First-principles data

Q: What does r2SCAN give for NaAmW$_{2}$O$_{8}$ in No. 82?
A: The shear modulus of elasticity is 33.8 GPa, the Young's modulus (Y) is 88.5 GPa, the Poisson ratio is 0.31, the D$_{calc}$ is 7.97 g/cm³, the bulk modulus is 77.3 GPa and the Ranganathan–Ostoja-Starzewski anisotropy index is 0.76.

Task: estimate the r2SCAN+rVV10 result for MoTeS in R3m.
Answer: shear modulus of elasticity 36.6 GPa, Young's modulus (Y) 88.7 GPa, Poisson ratio 0.21, D$_{calc}$ 6.65 g/cm³, bulk modulus 41.1 GPa and Ranganathan–Ostoja-Starzewski anisotropy index 2.7

Q: What does r2SCAN give for Sr$_{2}$PdAgP$_{2}$ in No. 187?
A: The shear modulus of elasticity is 37.0 GPa, the Young's modulus (Y) is 94.5 GPa, the Poisson ratio is 0.28, the D$_{calc}$ is 5.51 g/cm³, the bulk modulus is 67.5 GPa and the Ranganathan–Ostoja-Starzewski anisotropy index is 0.24.

Q: What does r2SCAN+rVV10 give for C$_{12}$H$_{8}$CdN$_{4}$O$_{2}$ in No. 14?
A: The shear modulus of elasticity is 10.5 GPa, the Young's modulus (Y) is 26.5 GPa, the Poisson ratio is 0.26, the D$_{calc}$ is 2.02 g/cm³, the bulk modulus is 8.3 GPa and the Ranganathan–Ostoja-Starzewski anisotropy index is 13.

Q: What does r2SCAN give for Sc2MgGaC in P4/mmm?
A: The shear modulus of elasticity is 70.1 GPa, the Young's modulus (Y) is 169 GPa, the Poisson ratio is 0.20, the D$_{calc}$ is 3.75 g/cm³, the bulk modulus is 94.6 GPa and the Ranganathan–Ostoja-Starzewski anisotropy index is 0.08.

Q: What does r2SCAN+U give for NiPdF5 in P-1?
A: The shear modulus of elasticity is 20.8 GPa, the Young's modulus (Y) is 53.0 GPa, the Poisson ratio is 0.28, the D$_{calc}$ is 4.63 g/cm³, the bulk modulus is 31.0 GPa and the Ranganathan–Ostoja-Starzewski anisotropy index is 3.2.

Q: What does r2SCAN give for Ca$_{3}$AgIn$_{3}$Sn$_{2}$ in No. 189?
A: The shear modulus of elasticity is 30.8 GPa, the Young's modulus (Y) is 76.4 GPa, the Poisson ratio is 0.24, the D$_{calc}$ is 5.70 g/cm³, the bulk modulus is 49.1 GPa and the Ranganathan–Ostoja-Starzewski anisotropy index is 0.11.

Task: estimate the r2SCAN result for Mn$_{2}$Pd$_{8}$Te in No. 12.
Answer: shear modulus of elasticity 41.5 GPa, Young's modulus (Y) 114 GPa, Poisson ratio 0.37, D$_{calc}$ 10.6 g/cm³, bulk modulus 149 GPa and Ranganathan–Ostoja-Starzewski anisotropy index 1.5

Q: What does r2SCAN give for Tm$_{2}$Mo$_{3}$Si$_{4}$ in No. 14?
A: The shear modulus of elasticity is 109 GPa, the Young's modulus (Y) is 269 GPa, the Poisson ratio is 0.24, the D$_{calc}$ is 8.32 g/cm³, the bulk modulus is 171 GPa and the Ranganathan–Ostoja-Starzewski anisotropy index is 0.08.

Task: estimate the r2SCAN result for SrSi(PO$_{4}$)$_{2}$ in No. 12.
Answer: shear modulus of elasticity 69.0 GPa, Young's modulus (Y) 167 GPa, Poisson ratio 0.21, D$_{calc}$ 3.62 g/cm³, bulk modulus 83.0 GPa and Ranganathan–Ostoja-Starzewski anisotropy index 0.84

Q: What does r2SCAN give for YZn$_{12}$ in No. 139?
A: The shear modulus of elasticity is 60.6 GPa, the Young's modulus (Y) is 150 GPa, the Poisson ratio is 0.24, the D$_{calc}$ is 7.39 g/cm³, the bulk modulus is 94.6 GPa and the Ranganathan–Ostoja-Starzewski anisotropy index is 0.20.

Q: What does r2SCAN+rVV10 give for C$_{12}$H$_{12}$CrO$_{6}$ in No. 146?
A: The shear modulus of elasticity is 6.8 GPa, the Young's modulus (Y) is 17.4 GPa, the Poisson ratio is 0.29, the D$_{calc}$ is 1.72 g/cm³, the bulk modulus is 13.6 GPa and the Ranganathan–Ostoja-Starzewski anisotropy index is 0.72.

Q: What does r2SCAN give for Zr$_{4}$ON in No. 15?
A: The shear modulus of elasticity is 48.3 GPa, the Young's modulus (Y) is 131 GPa, the Poisson ratio is 0.36, the D$_{calc}$ is 6.78 g/cm³, the bulk modulus is 153 GPa and the Ranganathan–Ostoja-Starzewski anisotropy index is 3.0.

Task: estimate the r2SCAN result for Ti$_{3}$CrIr$_{2}$ in No. 65.
Answer: shear modulus of elasticity 112 GPa, Young's modulus (Y) 289 GPa, Poisson ratio 0.29, D$_{calc}$ 11.2 g/cm³, bulk modulus 228 GPa and Ranganathan–Ostoja-Starzewski anisotropy index 0.11

Q: What does r2SCAN give for Ti$_{5}$CuSb$_{2}$ in No. 140?
A: The shear modulus of elasticity is 61.1 GPa, the Young's modulus (Y) is 157 GPa, the Poisson ratio is 0.29, the D$_{calc}$ is 6.53 g/cm³, the bulk modulus is 122 GPa and the Ranganathan–Ostoja-Starzewski anisotropy index is 0.55.

Task: estimate the r2SCAN result for NdTm$_{3}$S$_{6}$ in No. 11.
Answer: shear modulus of elasticity 39.4 GPa, Young's modulus (Y) 102 GPa, Poisson ratio 0.29, D$_{calc}$ 6.12 g/cm³, bulk modulus 80.3 GPa and Ranganathan–Ostoja-Starzewski anisotropy index 0.23

Task: estimate the r2SCAN result for NiTa$_{3}$S$_{6}$ in No. 182.
Answer: shear modulus of elasticity 67.0 GPa, Young's modulus (Y) 162 GPa, Poisson ratio 0.21, D$_{calc}$ 7.61 g/cm³, bulk modulus 88.6 GPa and Ranganathan–Ostoja-Starzewski anisotropy index 0.43

Q: What does r2SCAN give for MnNi$_{3}$ in No. 194?
A: The shear modulus of elasticity is 81.3 GPa, the Young's modulus (Y) is 213 GPa, the Poisson ratio is 0.31, the D$_{calc}$ is 8.54 g/cm³, the bulk modulus is 184 GPa and the Ranganathan–Ostoja-Starzewski anisotropy index is 0.29.

Task: estimate the r2SCAN result for CaPt$_{4}$Ge$_{2}$ in No. 136.
Answer: shear modulus of elasticity 45.0 GPa, Young's modulus (Y) 124 GPa, Poisson ratio 0.38, D$_{calc}$ 13.3 g/cm³, bulk modulus 167 GPa and Ranganathan–Ostoja-Starzewski anisotropy index 0.33

Q: What does r2SCAN+rVV10 give for BaSrRu$_{2}$Si$_{2}$ in No. 99?
A: The shear modulus of elasticity is 22.8 GPa, the Young's modulus (Y) is 53.3 GPa, the Poisson ratio is 0.17, the D$_{calc}$ is 4.99 g/cm³, the bulk modulus is 13.0 GPa and the Ranganathan–Ostoja-Starzewski anisotropy index is 7.8.

Q: What does r2SCAN+rVV10 give for C$_{16}$H$_{8}$Cl$_{2}$N$_{2}$O$_{2}$S$_{2}$ in No. 2?
A: The shear modulus of elasticity is 8.9 GPa, the Young's modulus (Y) is 22.8 GPa, the Poisson ratio is 0.28, the D$_{calc}$ is 1.83 g/cm³, the bulk modulus is 14.4 GPa and the Ranganathan–Ostoja-Starzewski anisotropy index is 9.3.

Task: estimate the r2SCAN result for Zr$_{3}$NiAl$_{3}$Ge$_{2}$ in No. 189.
Answer: shear modulus of elasticity 70.0 GPa, Young's modulus (Y) 179 GPa, Poisson ratio 0.27, D$_{calc}$ 6.11 g/cm³, bulk modulus 132 GPa and Ranganathan–Ostoja-Starzewski anisotropy index 0.70

Q: What does r2SCAN+rVV10 give for YAgP2S6 in P-31c?
A: The shear modulus of elasticity is 14.8 GPa, the Young's modulus (Y) is 37.8 GPa, the Poisson ratio is 0.28, the D$_{calc}$ is 3.34 g/cm³, the bulk modulus is 23.7 GPa and the Ranganathan–Ostoja-Starzewski anisotropy index is 1.8.

Q: What does r2SCAN give for Co$_{6}$AlGe in No. 123?
A: The shear modulus of elasticity is 68.0 GPa, the Young's modulus (Y) is 179 GPa, the Poisson ratio is 0.32, the D$_{calc}$ is 8.13 g/cm³, the bulk modulus is 161 GPa and the Ranganathan–Ostoja-Starzewski anisotropy index is 4.2.